- VPd3 (P63/mmc): OFR2 (remark: doubtful: it includes the strain energy of another functional's geometry) formation energy -0.3 eV per atom
- Ba2MnWO6 (I4/mmm, #139): DFT (r2SCAN) (remark: not the ground state) formation energy -2.8 eV per atom
- In4AlP3Sb2 (Imm2): MACE-MPA-0 (machine-learned potential) formation energy -0.2 eV per atom
- Cs2MnF2Cl4 (I4/mmm): DFT (r2SCAN) formation energy -2.2 eV per atom
- Sn3Zr2SSe9 (P3m1, #156): DFT (LDA) (remark: doubtful: it includes the strain energy of another functional's geometry) formation energy -0.8 eV per atom
- Zr2TiPtSe8 (P2/m, #10): DFT (LDA) (remark: doubtful: it includes the strain energy of another functional's geometry) formation energy -1.0 eV per atom
- SbSiSe (P4/nmm, #129): mBEEF (remark: doubtful: it includes the strain energy of another functional's geometry) formation energy 0.3 eV per atom
- ScPt5In2 (I4/mmm): DFT (r2SCAN) formation energy -0.8 eV per atom